Computed values

r2SCAN meta-GGA predicts that an Al atom occupying a Hf lattice site complexed with a N atom occupying an O lattice site in m-hafnia (O site (3 × Hf, 2.04–2.14 Å), q = +2) (remark: such values missed their lab check) has an initial-state O 1s core-level binding-energy shift relative to the perfect crystal (single atom 1.9 Å from the defect center, lower value of the 2 inequivalent sites at that distance) of 1.92 eV, an initial-state ΔE_B(O 1s) w.r.t. perfect crystal (one atom at r = 1.9 Å from defect center, higher-valued of 2 site types at this r) of 2.26 eV, an initial-state O 1s core-level shift (CLS) in binding energy vs. pristine bulk, mean over 2 atoms 2.4 Å from the defect centre of 0.33 eV, an initial-state O 1s core-level binding-energy shift relative to the perfect crystal (single atom 2.8 Å from the defect center, lower value of the 2 inequivalent sites at that distance) of 0.37 eV, an initial-state ΔE_B(O 1s) w.r.t. perfect crystal (one atom at r = 2.8 Å from defect center, higher-valued of 2 site types at this r) of 0.48 eV and an initial-state O 1s core-level shift (CLS) in binding energy vs. pristine bulk, mean over 2 atoms 3.1 Å from the defect centre of 0.53 eV.
r2SCAN meta-GGA predicts that a F atom occupying an O lattice site complexed with a Mg atom occupying an Al lattice site in sapphire (aluminum oxide) (charge state 0) (remark: such values missed their lab check) has an initial-state O 1s core-level binding-energy shift relative to the perfect crystal (single atom 2.2 Å from the defect center, lower value of the 2 inequivalent sites at that distance) of -0.48 eV, an initial-state ΔE_B(O 1s) w.r.t. perfect crystal (one atom at r = 2.2 Å from defect center, higher-valued of 2 site types at this r) of -0.31 eV, an initial-state O 1s core-level binding energy shift relative to the pristine crystal for an atom 2.3 Å from the defect center of -0.60 eV, an initial-state O 1s core-level binding energy shift relative to the pristine crystal for an atom 2.4 Å from the defect center of -0.61 eV, an initial-state O 1s core-level binding energy shift relative to the pristine crystal for an atom 2.7 Å from the defect center of 0.31 eV and an initial-state O 1s core-level binding energy shift relative to the pristine crystal for an atom 2.9 Å from the defect center of 0.13 eV.
r2SCAN meta-GGA predicts that a F atom occupying an O lattice site complexed with a P atom occupying a Si lattice site in quartz (silicon dioxide) (No. 154) (charge state 0) (remark: such values missed their lab check) has an initial-state O 1s core-level binding energy shift relative to the pristine crystal for an atom 1.5 Å from the defect center of 0.19 eV, an initial-state O 1s core-level binding-energy shift relative to the perfect crystal (single atom 1.7 Å from the defect center, lower value of the 2 inequivalent sites at that distance) of 0.10 eV, an initial-state ΔE_B(O 1s) w.r.t. perfect crystal (one atom at r = 1.7 Å from defect center, higher-valued of 2 site types at this r) of 0.19 eV, an initial-state Si 2p core-level binding energy shift relative to the pristine crystal for an atom 2.9 Å from the defect center of 0.10 eV, an initial-state Si 2p core-level binding energy shift relative to the pristine crystal for an atom 3.1 Å from the defect center of 0.02 eV and an initial-state Si 2p core-level binding energy shift relative to the pristine crystal for an atom 3.2 Å from the defect center of 0.03 eV.
r2SCAN meta-GGA gives a F atom occupying an O lattice site complexed with a Mg atom occupying a Zn lattice site in IGZO (No. 10) (Ga and Zn arranged in rows, +1 charge state, oxygen site surrounded by 1 Zn at 1.98 Å and 3 In at 2.15–2.17 Å) (remark: such values missed their lab check) an initial-state O 1s core-level binding energy shift relative to the pristine crystal for an atom 2.2 Å from the defect center of 0.05 eV, an initial-state O 1s core-level shift (CLS) in binding energy vs. pristine bulk, mean over 2 atoms 2.3 Å from the defect centre of -0.01 eV, an initial-state O 1s core-level binding energy shift relative to the pristine crystal for an atom 3.1 Å from the defect center of 0.41 eV, an initial-state O 1s core-level shift (CLS) in binding energy vs. pristine bulk, mean over 2 atoms 3.5 Å from the defect centre of 0.35 eV, an initial-state O 1s core-level binding energy shift relative to the pristine crystal for an atom 3.6 Å from the defect center of 0.62 eV and an initial-state O 1s core-level shift (CLS) in binding energy vs. pristine bulk, mean over 2 atoms 3.7 Å from the defect centre of 0.56 eV.
r2SCAN meta-GGA gives a C atom occupying an O lattice site complexed with the H interstitial in baddeleyite (zirconium dioxide) (O site (4 × Zr, 2.15–2.27 Å), q = -1) (remark: such values missed their lab check) an initial-state O 1s core-level binding energy shift relative to the pristine crystal, averaged over 2 atoms at 2.5 Å from the defect center (lower value of 2 inequivalent site types at that distance) of -0.23 eV, an initial-state ΔE_B(O 1s) w.r.t. perfect crystal (one atom at r = 2.5 Å from defect center, higher-valued of 2 site types at this r) of -0.19 eV, an initial-state O 1s core-level binding energy shift relative to the pristine crystal for an atom 2.7 Å from the defect center of -0.27 eV, an initial-state O 1s core-level binding energy shift relative to the pristine crystal for an atom 2.8 Å from the defect center of -0.20 eV, an initial-state O 1s core-level binding energy shift relative to the pristine crystal, averaged over 2 atoms at 3.1 Å from the defect center (lower value of 2 inequivalent site types at that distance) of -0.24 eV and an initial-state ΔE_B(O 1s) w.r.t. perfect crystal (one atom at r = 3.1 Å from defect center, higher-valued of 2 site types at this r) of -0.16 eV.